DFT results

Q: What does r²SCAN+D3(BJ)-ATM give for a neutral H interstitial in BiF3 [Pnma] (32-atom cell) (remark: doubtful: it relaxed to a cell whose proportions differ from the given one's by over 8%)?
A: The net spin moment of the cell is 1 μB and the largest spin moment on one atom is 0.224 μB.

Task: estimate the r²SCAN+D4 result for the Na₅Cl₄Br(110) surface [C2/m, monoclinic] (d_slab = 7.6 Å).
Answer: surface energy 0.48 J/m2

Q: What does PBEsol give for BaSrPt8B2 [P6/mmm]?
A: The density of states within about 0.4 eV of the Fermi level is 0.512 states/eV per atom.

Task: estimate the r2SCAN result for a substitutional Cl impurity at the O site (site 1 of 2) in TaFeMg₂O₆ [R3, rhombohedral] (2.38% Cl-doped) (remark: not the ground state).
Answer: net spin moment of the cell 34 μB and largest spin moment on one atom 3.978 μB

Task: estimate the PET-MAD-S 1.6 (machine-learned potential) result for Cu2ZnGeTeSe3 [P1].
Answer: formation energy -0.38 eV/atom

Q: What does r²SCAN+SOC give for neutral antisite Zn on the Zr sublattice in Zn₃Zr₂ [P4/mbm, tetragonal] (30-atom supercell, Zr-rich conditions) (remark: doubtful: it includes the strain energy of another functional's geometry)?
A: The formation energy is 2.18 eV.

Q: What does SevenNet-0 (machine-learned potential) give for AgCu₃O₄ [Fmmm, orthorhombic]?
A: The formation energy is -0.49 eV/atom.

Task: estimate the r²SCAN+D3(BJ) result for P substituting for S (site 4 of 4) in W3MoS4Se2Te2 [P3m1] (1 in 16).
Answer: substitution energy 1.46 eV

Q: What does r2SCAN give for the SnRhSr(100) surface [P4/nmm, tetragonal] (d_slab = 9.0 Å)?
A: The surface energy is 0.71 J/m2.

Task: estimate the PBEsol result for a neutral vacancy on the Ir sublattice in RhIrFeV [I4̄m2, tetragonal] (calculated in a cell of 32 atoms) (remark: doubtful).
Answer: mean outward shift of the defect site's first shell of neighbours -0.029 Å and largest shift of a host atom 0.046 Å

Task: estimate the r²SCAN+rVV10 result for Ga substituting for Zn (site 3 of 4) in MgZn2O3 [Amm2] (1 in 8).
Answer: substitution energy 0.54 eV

Task: estimate the HSE06 result for the SnZn₂Mg₃(110) surface [P4/mmm, tetragonal] (d_slab = 9.4 Å).
Answer: calculated band gap 0.00 eV